{"compound": "Cr adatom on freestanding monolayer 1T-HfS2", "method": "HSE06", "remark": "a hybrid suits the metal reservoir poorly; not checked against measurements", "neutral-state formation energy with body-centred cubic chromium as the reference phase [eV]": 1.02}
{"compound": "fluorine substituting for sulfur in a free-standing black-phosphorus-like puckered GeS monolayer", "method": "r2SCAN+rVV10", "remark": "not checked against measurements", "formation energy for q = 0, chemical potentials from F2 gas and α-S [eV]": -1.26}
{"compound": "atomic gold adsorbed on suspended monolayer 2H-WSe2 subjected to 2% equibiaxial tension", "method": "HSE06", "remark": "not checked against measurements", "formation energy for charge state q = 0, with μ_Au from face-centered cubic Au [eV]": 2.49}
{"compound": "an adatom of Ti on free-standing monolayer WS2 (2H) under 2% biaxial tension", "method": "r2SCAN+rVV10", "remark": "not checked against measurements", "neutral formation energy referenced to hcp Ti [eV]": 2.16}
{"compound": "Cd on B's site beside a vacancy of N in free-standing monolayer h-BN", "method": "rev-vdW-DF2", "remark": "depends on the cell's size; a lower bound, as the guest's own compounds aren't counted; not checked against measurements", "formation energy of the neutral defect (B-rich, Cd from hcp Cd) [eV]": 6.51, "formation energy of the neutral defect (N-rich, Cd from hcp Cd) [eV]": 6.51}
{"compound": "Pb_Se in free-standing monolayer 2H-MoSe2", "method": "rev-vdW-DF2", "remark": "a lower bound, as the guest's own compounds aren't counted; not checked against measurements", "formation energy of the neutral defect under Mo-rich conditions, with μ_Pb referenced to fcc Pb [eV]": 1.61, "formation energy of the neutral defect under Se-rich conditions, with μ_Pb referenced to fcc Pb [eV]": 2.54}
{"compound": "single Ni atom adsorbed on the S side of free-standing 2H Janus MoSSe monolayer", "method": "r2SCAN+rVV10", "remark": "not checked against measurements", "formation energy for charge state q = 0, with μ_Ni from face-centered cubic Ni [eV]": 1.50}
{"compound": "Ta on S's site in free-standing monolayer 2H-MoS2", "method": "HSE06", "remark": "a lower bound, as the guest's own compounds aren't counted; not checked against measurements", "E_f (q = 0, Mo-rich, μ_Ta = μ(bcc Ta)) [eV]": 3.31, "E_f (q = 0, S-rich, μ_Ta = μ(bcc Ta)) [eV]": 4.77}